Formula	System	Functional	Remark	¹⁷O quadrupolar coupling constant C_Q [MHz]
amorphous InGaZnO4 (cooled at 3 K/ps)	O atom (bonded to 2 In and 1 Ga; 2.92 Å from the defect) at interstitial H (charge -1; as H on metal; nearest metals Ga at 1.6 Å, Zn at 2.0 Å, Ga at 2.7 Å, Ga at 2.8 Å and Zn at 3.0 Å)	LAK on r²SCAN geometries	such values missed their lab check; a learned potential made the glass; usually not the lowest form at this charge	4.89